DFT results

formula, symmetry, theory, result
GdZrAu₂Ga₂, "P6̄m2, no. 187", r²SCAN, average Bader volume of Gd 18.1 Å3; average Bader volume of Zr 14.7 Å3; average Bader volume of Au 25.3 Å3; average Bader volume of Ga 17.8 Å3
HfNb₈, "C2/m, no. 12", r²SCAN, average Bader volume of Hf 17.1 Å3; average Bader volume of Nb 18.6 Å3
BaZr₃O₄F₆, "Fm3̄m, no. 225", r²SCAN, average Bader volume of Ba 21.3 Å3; average Bader volume of Zr 9.6 Å3; average Bader volume of O 11.3 Å3; average Bader volume of F 12.0 Å3
NaCo₂F₆, "C2/m, no. 12", r2SCAN+U, average Bader volume of Na 8.5 Å3; average Bader volume of Co 8.1 Å3; average Bader volume of F 14.8 Å3
Ca₃Rh₆Si₅, "Pmmn, no. 59", r²SCAN, average Bader volume of Ca 12.7 Å3; average Bader volume of Rh 20.6 Å3; average Bader volume of Si 15.4 Å3
C6H6N4O2, P-1, r2SCAN+rVV10, average Bader volume of C 7.4 Å3; average Bader volume of H 3.7 Å3; average Bader volume of O 15.9 Å3; average Bader volume of N 15.4 Å3
LaMn₂AsN₂, "P2₁/m, no. 11", r²SCAN, average Bader volume of La 20.5 Å3; average Bader volume of Mn 10.2 Å3; average Bader volume of As 24.5 Å3; average Bader volume of N 14.2 Å3
BaMg₃Pd₂, "Cmcm, no. 63", r²SCAN, average Bader volume of Ba 31.4 Å3; average Bader volume of Mg 10.5 Å3; average Bader volume of Pd 38.8 Å3
Ca₈PtN₄, "F4̄3m, no. 216", r²SCAN, average Bader volume of Ca 15.9 Å3; average Bader volume of Pt 50.3 Å3; average Bader volume of N 23.8 Å3
CdZn3O4, Pmn21, r²SCAN, average Bader volume of Cd 16.4 Å3; average Bader volume of Zn 10.7 Å3; average Bader volume of O 13.5 Å3
cubic LaH₂, -, r²SCAN, average Bader volume of La 24.3 Å3; average Bader volume of H 10.6 Å3
Li2PaPuCl8, P-1, r2SCAN+U, average Bader volume of Li 3.7 Å3; average Bader volume of Pa 20.8 Å3; average Bader volume of Pu 23.1 Å3; average Bader volume of Cl 36.1 Å3
Y₆Se₃S₂, "C2/m, no. 12", r²SCAN, average Bader volume of Y 19.4 Å3; average Bader volume of Se 31.3 Å3; average Bader volume of S 27.6 Å3
Bi₂Ti₂O₇, "C2/m, no. 12", r²SCAN, average Bader volume of Bi 19.4 Å3; average Bader volume of Ti 8.1 Å3; average Bader volume of O 15.1 Å3
K₃Sr₂UO₆, "C2/m, no. 12", r2SCAN+U, average Bader volume of K 19.8 Å3; average Bader volume of Sr 17.3 Å3; average Bader volume of U 15.8 Å3; average Bader volume of O 17.0 Å3
Ta₃V₈W, "P3m1, no. 156", r²SCAN, average Bader volume of Ta 17.5 Å3; average Bader volume of V 12.8 Å3; average Bader volume of W 21.5 Å3
Cu₆TaNbS₈, "P4̄m2, no. 115", r²SCAN, average Bader volume of Cu 14.2 Å3; average Bader volume of Ta 12.9 Å3; average Bader volume of Nb 12.7 Å3; average Bader volume of S 27.5 Å3
Y₅PtZn₄, "P4/mmm, no. 123", r²SCAN, average Bader volume of Y 16.9 Å3; average Bader volume of Pt 30.0 Å3; average Bader volume of Zn 27.1 Å3
KBiCu₂S₃, "P1̄, no. 2", r²SCAN, average Bader volume of K 21.4 Å3; average Bader volume of Bi 24.2 Å3; average Bader volume of Cu 14.4 Å3; average Bader volume of S 27.4 Å3
Rb₂KPbBr₆, "P2₁/c, no. 14", r2SCAN+rVV10, average Bader volume of Rb 29.5 Å3; average Bader volume of K 21.1 Å3; average Bader volume of Pb 21.7 Å3; average Bader volume of Br 44.1 Å3
CaAuSi, "P6̄m2, no. 187", r²SCAN, average Bader volume of Ca 13.8 Å3; average Bader volume of Au 30.0 Å3; average Bader volume of Si 21.7 Å3
C₉H₈BrIOSe, "P2₁, no. 4", r2SCAN+rVV10, average Bader volume of C 11.0 Å3; average Bader volume of H 5.7 Å3; average Bader volume of O 16.1 Å3; average Bader volume of Se 27.5 Å3; average Bader volume of I 45.2 Å3; average Bader volume of Br 35.7 Å3
Sc₃Mg₂Zr₃, "Immm, no. 71", r²SCAN, average Bader volume of Sc 15.4 Å3; average Bader volume of Mg 17.0 Å3; average Bader volume of Zr 36.0 Å3
Mg₅Pt₄Ag, "P4/mmm, no. 123", r²SCAN, average Bader volume of Mg 5.3 Å3; average Bader volume of Pt 26.6 Å3; average Bader volume of Ag 26.8 Å3
Sc₃NiC₄, "Immm, no. 71", r²SCAN, average Bader volume of Sc 9.5 Å3; average Bader volume of Ni 12.0 Å3; average Bader volume of C 12.1 Å3
Cs3Ac2NpTe6, C2/m, r2SCAN+rVV10, average Bader volume of Cs 41.5 Å3; average Bader volume of Ac 27.9 Å3; average Bader volume of Np 24.7 Å3; average Bader volume of Te 53.7 Å3
Y3Zn9Sn2, Immm, r²SCAN, average Bader volume of Y 16.5 Å3; average Bader volume of Zn 18.2 Å3; average Bader volume of Sn 25.8 Å3
Ta₅Ga₂C₃, "R3̄m, no. 166", r²SCAN, average Bader volume of Ta 13.2 Å3; average Bader volume of Ga 18.2 Å3; average Bader volume of C 11.0 Å3
La₂YBi₂, "P4/mbm, no. 127", r2SCAN+rVV10, average Bader volume of La 26.6 Å3; average Bader volume of Y 28.4 Å3; average Bader volume of Bi 41.9 Å3
KSrRhO₃, "C2/m, no. 12", r²SCAN, average Bader volume of K 18.9 Å3; average Bader volume of Sr 16.5 Å3; average Bader volume of Rh 16.9 Å3; average Bader volume of O 14.6 Å3
C₂₄H₃₂Cl₂N₈O₂Pt, "P1̄, no. 2", r2SCAN+rVV10, average Bader volume of N 13.7 Å3; average Bader volume of H 5.9 Å3; average Bader volume of Pt 22.2 Å3; average Bader volume of C 9.8 Å3; average Bader volume of O 13.6 Å3; average Bader volume of Cl 33.5 Å3
CsPaN₂, "R3̄m, no. 166", r²SCAN, average Bader volume of Cs 30.4 Å3; average Bader volume of Pa 17.7 Å3; average Bader volume of N 16.2 Å3